Task: estimate the LAK + Landauer transport result for the (32-51) twin boundary in hcp Zr (remark: the same calculation in r2SCAN missed its lab check).
Answer: area-normalized resistance 2.13 fΩ m², R̄ 50.4 % and G/A (Landauer) 0.2365 ×10¹⁵ S/m²

Task: estimate the LAK + Landauer transport result for the (111)-oriented rocksalt-TaN/fcc-Cu heterointerface with N termination on the TaN side (sequence from the lowest layer up, 9:13 near-coincidence of surface cells, strains within 1.2%, 14° rotation between one crystal's close-packed rows and the next's) (remark: the same calculation in r2SCAN missed its lab check on sharp joins of pure metals; an idealized interface; a form of nearly equal energy has another resistance; a layer is distorted or partly rebuilt).
Answer: area-normalized resistance 4.27 fΩ m², 1 − T̄ for electrons incident from the upper Cu (T̄ = mean transmission probability) 82.1 % and G/A (Landauer) 0.1995 ×10¹⁵ S/m²

Q: What does r2SCAN + Landauer transport give for the Σ11 (332)[1-10] symmetric tilt grain boundary in rock-salt TiC (remark: this method missed its lab check on pure metals' clean boundaries; may not be converged)?
A: The area-normalized resistance is 11.9 fΩ m², the R̄ is 79.8 % and the G/A (Landauer) is 0.06711 ×10¹⁵ S/m².

Q: What does PBEsol + Landauer transport give for the Σ9 (110)/(-7-78)[1-10] asymmetric tilt grain boundary in bcc Ta (remark: the same calculation in r2SCAN missed its lab check; may depend on the cell's size)?
A: The area-normalized resistance is 1.07 fΩ m², the average electron reflection coefficient, incident from the (110) grain is 65.2 %, the average electron reflection coefficient, incident from the (-7-78) grain is 65.4 % and the G/A (Landauer) is 0.6113 ×10¹⁵ S/m².